Q: What does r2SCAN+rVV10 give for a sheet of TiBr2 (+1.2% uniaxial strain along a shortest lattice vector) (remark: doubtful: the gap is so narrow that the bands may be inverted)?
A: The conduction-band effective mass is 1.33 m_0.

Q: What does DFT (PBE) give for CdZn4S5 [I-4m2] (with the lattice vectors of CdZn4Se5)?
A: The conduction-band effective mass is 0.13 m_0.

Task: estimate the WC result for InGaN2 [P3m1].
Answer: conduction-band effective mass 0.05 m_0

Task: estimate the DFT-LDA result for zinc-blende ZnS ((001)-plane biaxial strain: +0.8%).
Answer: conduction-band effective mass 0.17 m_0
Experimentally, unstrained ZnS (cubic, F-43m) has an electron mass of 0.34 m_e.

Q: What does DFT (r2SCAN) give for silver pyrovanadate [P-3m1]?
A: The conduction-band effective mass is 0.49 m_0.

Q: What does DFT-LDA give for matlockite-type BaFI [P4/nmm]?
A: The conduction-band effective mass is 0.44 m_0.

Task: estimate the PBE+D3(BJ) result for Mo2S3Se [P-3m1] ((0001)-plane biaxial strain: +3%).
Answer: conduction-band effective mass 0.58 m_0

Q: What does DFT (PBE) give for θ-aluminum oxide [C2/m] ((001)-plane biaxial strain: +1%)?
A: The conduction-band effective mass is 0.36 m_0.

Task: estimate the DFT (PBEsol) result for a freestanding sheet of tin disulfide.
Answer: conduction-band effective mass 0.37 m_0

Task: estimate the GLLB-SC result for Be4I5Br3 [P1] ((001)-plane biaxial strain: -1.5%).
Answer: conduction-band effective mass 0.89 m_0

Q: What does DFT (PBEsol) give for ZrTi3O8 [Cm]?
A: The conduction-band effective mass is 0.67 m_0.

Task: estimate the DFT-LDA result for GaAlSb2 [Pmn2_1].
Answer: conduction-band effective mass 0.15 m_0

Q: What does r2SCAN+D3(BJ) give for Hf2ZrS5Se [P3m1] (+1.5% biaxial strain in the (0001) plane)?
A: The conduction-band effective mass is 0.80 m_0.

Task: estimate the PBE+D3 result for RbNaPb2Cl6 [P4/mmm] (at 6 GPa).
Answer: conduction-band effective mass 0.44 m_0

Task: estimate the DFT (PBE) result for CaHfO2F2 [R3m].
Answer: conduction-band effective mass 1.63 m_0

Task: estimate the DFT (r2SCAN) result for YSiGeNbO8 [I-4m2].
Answer: conduction-band effective mass 2.61 m_0

Q: What does GLLB-SC give for PbTiO3 [Amm2]?
A: The conduction-band effective mass is 1.00 m_0.

Task: estimate the DFT (PBEsol) result for Sr3SnTi2O9 [Cmmm] (remark: doubtful).
Answer: conduction-band effective mass 1.46 m_0

Task: estimate the DFT (PBE) result for InGaAlN3 [Cm].
Answer: conduction-band effective mass 0.15 m_0

Task: estimate the DFT (PBEsol) result for BaSrHf2O6 [P4/mmm].
Answer: conduction-band effective mass 0.46 m_0

Q: What does DFT (PBEsol) give for Ba2SnTiO6 [Fm-3m]?
A: The conduction-band effective mass is 0.47 m_0.

Q: What does PBE+D3(BJ) give for W2Mo2S3Se5 [Cm] (+2% biaxial strain in the (100) plane, other dimensions held)?
A: The conduction-band effective mass is 0.59 m_0.

Task: estimate the DFT-LDA result for Al2BN3 [P6_3mc].
Answer: conduction-band effective mass 0.51 m_0

Q: What does DFT (PBEsol) give for YGaAl2N4 [C2/m]?
A: The conduction-band effective mass is 0.44 m_0.

Q: What does DFT (PBE) give for Zn2SnGeO6 [R3]?
A: The conduction-band effective mass is 0.19 m_0.

Q: What does rev-vdW-DF2 give for SnGe7S2Se6 [Pm] ((001)-plane biaxial strain: -1.6%)?
A: The conduction-band effective mass is 0.24 m_0.

Task: estimate the DFT (PBEsol) result for zirconium germanate [P4/nbm].
Answer: conduction-band effective mass 0.98 m_0

Q: What does DFT (PBE) give for Sc4InB2N7 [Cm] ((001)-plane biaxial strain: +0.5%)?
A: The conduction-band effective mass is 0.69 m_0.

Task: estimate the DFT (r2SCAN) result for Sc2AlGa2N5 [R3m].
Answer: conduction-band effective mass 0.52 m_0

Q: What does DFT (PBE) give for TaNbO5 [Pm] (uniaxial strain ε = -1.5% along [001]) (remark: doubtful)?
A: The conduction-band effective mass is 0.69 m_0.

Q: What does r2SCAN+rVV10 give for Ge2HfTiO6 [Fm-3m]?
A: The conduction-band effective mass is 0.29 m_0.

Task: estimate the rSCAN result for InGa3Al2N6 [Cm] (uniaxial strain ε = -1% along [010]).
Answer: conduction-band effective mass 0.22 m_0